DFT results

formula & case & functional & remark & result \\
\hline
(2×1) oxygen-covered Mo(110) surface (½ ML in threefold sites) & MoCl5 adsorbed on a full inhibitor layer of (dimethylamino)trimethylsilane (bound by SiMe3(NMe2) → SiC3H9* + C2H6N*; 1.1 per nm²), 10 Pa gas pressure, 1.82 nm² cell & transition-state theory on optB88-vdW//r2SCAN+rVV10 & not checked against measurements; with estimated vibrations & log10 of the equilibrium fractional coverage by the intact molecule, ignoring reactions (400 °C) 0.0 \\
non-crystalline SiO2 with 4.1 surface OH groups per square nanometer & reaction O-[C3H9Si]* + SiH2I2 → O-SiH2I* + [C3H9Si]I at a full inhibitor layer of (dimethylamino)trimethylsilane (bound by SiMe3(NMe2) + H* → SiC3H9* + C2H7N; 2.8 per nm²), less one molecule per cell,, A = 1.45 nm² per cell & r2SCAN+rVV10 & one patch of a glass that a learned potential made; the slab has a lower form & reacting Si-I distance at the transition state (shorter of two) 2.79 Å; reacting Si-I distance at the transition state (longer of two) 3.12 Å; reacting Si-O distance at the transition state (shorter of two) 1.80 Å; reacting Si-O distance at the transition state (longer of two) 2.21 Å \\
clean Ru(0001) surface & bis(cyclopentadienyl)cobalt adsorbed on a full inhibitor layer of butanethiol (bound by BuSH → C4H9S* + ½ H2; 5.7 per nm²), 10 Pa gas pressure, 1.57 nm² cell & transition-state theory on r2SCAN+rVV10 & not checked against measurements; with estimated vibrations & log10 of the equilibrium fractional coverage by the intact molecule, ignoring reactions (250 °C) -8.3 \\
(2×1) oxygen-covered W(110) surface (½ ML in threefold sites) & tricarbonyl(trimethylenemethane)ruthenium adsorbed on a full inhibitor layer of (dimethylamino)trimethylsilane (bound by SiMe3(NMe2) → SiC3H9* + C2H6N*; 1.2 per nm²), less one molecule per cell,, A = 1.70 nm² per cell & transition-state theory on r2SCAN+rVV10 & not checked against measurements; with estimated vibrations & Arrhenius activation energy of molecular desorption (250 °C) 0.68 eV; log10 of the prefactor of molecular desorption in s⁻¹ (250 °C) 17.6; log10 of the rate constant of molecular desorption in s⁻¹ (150 °C) 9.4; log10 of the rate constant of molecular desorption in s⁻¹ (250 °C) 11.0; log10 of the rate constant of molecular desorption in s⁻¹ (350 °C) 12.0 \\